DFT results

hydroxylated w-ZnO(0001) with a bridging OH coverage of 5.6 nm⁻², surface Zn atom (bonded to 4 O; 1.2 Å below the adsorbate-free surface's top heavy atom) beside intact adsorbed trisilylamine, coverage 0.92 × 10¹⁴ cm⁻² | HSE06 ΔSCF on r²SCAN+rVV10 geometries (remark: its lab check passed, but had no case like this; the slab has an unscreened polarization field; the slab's own field lowers the top's lines by roughly 0.2 eV against the substrate's; its calibration, in a metal, may not carry over; at best metastable, as a reacted form is lower; a bond of the surface opens) | core-level Zn 2p3/2 binding energy (from the vacuum level of the adsorbate-free surface, calibrated to one measured line): 1024.66 eV